With PBE, we obtain for Mn2OSe (I-4m2, No. 119) (remark: not the ground state; doubtful: it includes the strain energy of another functional's geometry) a formation enthalpy of -0.6 eV atom⁻¹.
With r2SCAN, we obtain for Ge3O8Sn (P2, No. 3) (+2% axial strain along [001] at fixed cross-section) (remark: doubtful) a hole conductivity effective mass (directional harmonic mean) of 2.025 m₀.
Calculations on BaO6SrZr2 (Pmm2, No. 25) (uniaxial strain ε = -1% along [010]) with MACE-MPA-0 (machine-learned potential) yield a strain energy per atom of 1.183 meV/atom and a uniaxial tensile stress (negative in compression) of -2.509 GPa.
With PBE, we obtain for GeLi8O6 (R-3, No. 148) (fixed Li8SnO6 cell) a calculated band gap Eg of 3.6 eV.
With PBE, we obtain for Bi4F3N3 (C2/m, No. 12) a formation enthalpy of -0.7 eV atom⁻¹.
Calculations on Be3Pb3S2Se4 (P4mm, No. 99) with PBEsol yield a calculated band gap Eg of 0.0 eV.
Calculations on cinnabar-type HgSe with LDA yield a calculated lowest direct bandgap of 0.604 eV. Experimentally, HgSe (F-43m) has a band gap of 0.0 eV (zero-gap material).
Calculations on BaCaO12Sb4 (P-31m, No. 162) with PBEsol yield a calculated band gap Eg of 2.9 eV.